DFT results

- triclinic Be4Si2BPN8 (P1, No. 1): r2SCAN bulk modulus B 248 GPa
- tetragonal (NO2)Zr2(PO4)F6 (I4_1md, No. 109): HSEsol computed bandgap energy 4.38 eV
- CuBSeS (I212121): HSE06 computed direct gap E_g^dir 2.59 eV
- Mg2GeS4 (Pnma): r2SCANh computed bandgap energy 3.48 eV